Within DFT (r2SCAN), Rh2Sb (space group Fm-3m) is found to have an elastic modulus C44 of 51.05 GPa, a Poisson's ratio (Voigt–Reuss–Hill average) of 0.355, a polycrystalline longitudinal sound velocity of 4.999 km s⁻¹, a transverse acoustic velocity vT in polycrystalline form of 2.369 km s⁻¹ and a Debye temperature (elastic) of 303.1 K.
Within hybrid DFT (HSE06), BSb (space group P6₃/mmc) is found to have a calculated energy gap of 0.0 eV.